A-type Y2O3 (space group P-3m1), Zr on Y's site by HSE06 → transition level above valence band (+1/0) 5.05 eV, transition level below conduction band (+1/0) 0.69 eV, transition level above valence band (0/-1) 5.20 eV, transition level below conduction band (0/-1) 0.54 eV
MgO (space group Fm-3m), F on O's site next to N on O's site by HSE06 (remark: F_O–N_O(+4) may not be converged) → transition level above valence band (+4/+2) 0.08 eV, transition level below conduction band (+4/+2) 6.46 eV
SrSnO3 (space group Imma), Sb on Sn's site by HSE06 (remark: further charges may be stable; The perfect crystal gains by a distortion that a defect or a carrier set off in another calculation, so it is probably unstable at 0 K, and these numbers are for the undistorted form) → transition level above valence band (+1/0) 3.45 eV, transition level below conduction band (+1/0) 0.02 eV
cesium lithium mercury sulfide CsLiHgS₂ (space group Cmme), H at an interstitial site by HSE06 → transition level above valence band (+1/-1) 2.37 eV, transition level below conduction band (+1/-1) 1.12 eV